NiWO4 (P2/c) by r2SCAN+U (remark: without scattering by spins) → lattice thermal conductivity along a at 300 K by the Boltzmann equation in r2SCAN+U 8.42 W/(m K), lattice thermal conductivity along b at 300 K by the Boltzmann equation in r2SCAN+U 6.89 W/(m K), lattice thermal conductivity along c at 300 K by the Boltzmann equation in r2SCAN+U 12.35 W/(m K), lattice thermal conductivity in its best direction at 300 K by the Boltzmann equation in r2SCAN+U 12.35 W/(m K), mean lattice thermal conductivity with one isotope of each element at 300 K by the Boltzmann equation in r2SCAN+U 9.30 W/(m K)
lanthanum stannate pyrochlore by HSE06, on the structure from r2SCAN → electronic permittivity in HSE06 3.98
Cu2 Np1 S5 Sr2 (C2/m, monoclinic) by DFT (r2SCAN) → bulk modulus 58 GPa
Ti3Pd4 (I4/mmm) by DFT (r2SCAN) → calculated band gap 0.00 eV